First-principles data

compound, symmetry, case, functional, reduction limit against Ca [V], capacity for Ca of the first step of reduction [mAh/g], oxidation limit against Ca [V], capacity for Ca of the first step of oxidation [mAh/g]
CaSiN2, I-42d, metal: Ca, r²SCAN, 0.26, 557, 1.25, 334